Calculated properties

zincblende silver(I) iodide | WC | C11: 40.08 GPa | C12: 35.85 GPa | highest Γ-point phonon frequency of the simulation cell: 134.6 cm⁻¹